First-principles data

Compound; Space group; Functional; Result
Zn4Ag2Y3; C2/m, No. 12; DFT (r2SCAN); "unscreened Drude ħω_p 4.46 eV; minimum principal-axis bare plasma energy ħω_p,min 4.25 eV; energy of the lowest plasmon mode 12.43 eV; plasmonic FOM (−Re ε/Im ε) at 633 nm 1.1; solar absorptance of an opaque sample 32 %; T_lum (film thickness 10 nm) 47 %"
YPd4Au8; I4/mmm; DFT (r2SCAN); "unscreened Drude ħω_p 4.65 eV; minimum principal-axis bare plasma energy ħω_p,min 4.15 eV; plasmonic FOM (−Re ε/Im ε) at 633 nm 0.29; solar absorptance of an opaque sample 37 %; T_lum (film thickness 10 nm) 27 %; spectral width of the hyperbolic regime 0.00 eV"
InNi5Si; P4/mmm, No. 123; DFT (r2SCAN); "unscreened Drude ħω_p 4.03 eV; minimum principal-axis bare plasma energy ħω_p,min 3.87 eV; energy of the lowest plasmon mode 15.04 eV; plasmonic FOM (−Re ε/Im ε) at 633 nm 0.52; solar absorptance of an opaque sample 37 %; T_lum (film thickness 10 nm) 29 %"
Sc2Se; P-3m1, No. 164; DFT (r2SCAN); "unscreened Drude ħω_p 1.65 eV; energy of the lowest plasmon mode 16.23 eV; solar absorptance of an opaque sample 56 %; T_lum (film thickness 10 nm) 39 %; spectral width of the hyperbolic regime 0.00 eV; mean imaginary part of the interband dielectric function from 800 to 2500 nm 23"
VRh3; P63/mmc; DFT (r2SCAN); "unscreened Drude ħω_p 5.16 eV; minimum principal-axis bare plasma energy ħω_p,min 4.97 eV; energy of the lowest plasmon mode 9.78 eV; plasmonic FOM (−Re ε/Im ε) at 633 nm 0.01; solar absorptance of an opaque sample 30 %; T_lum (film thickness 10 nm) 5 %"
Al3ZnSc4; R-3m, No. 166; DFT (r2SCAN); "unscreened Drude ħω_p 3.51 eV; minimum principal-axis bare plasma energy ħω_p,min 3.45 eV; energy of the lowest plasmon mode 14.24 eV; plasmonic FOM (−Re ε/Im ε) at 633 nm 0.02; solar absorptance of an opaque sample 45 %; T_lum (film thickness 10 nm) 19 %"
Sc3AuGa5; P-62m; DFT (r2SCAN); "unscreened Drude ħω_p 2.88 eV; minimum principal-axis bare plasma energy ħω_p,min 2.82 eV; energy of the lowest plasmon mode 14.67 eV; solar absorptance of an opaque sample 46 %; T_lum (film thickness 10 nm) 16 %; spectral width of the hyperbolic regime 0.00 eV"
AlGa3Zn2; Cmmm, No. 65; DFT (r2SCAN); "unscreened Drude ħω_p 11.37 eV; minimum principal-axis bare plasma energy ħω_p,min 11.23 eV; energy of the lowest plasmon mode 13.68 eV; plasmonic FOM (−Re ε/Im ε) at 633 nm 1.7; solar absorptance of an opaque sample 11 %; T_lum (film thickness 10 nm) 10 %"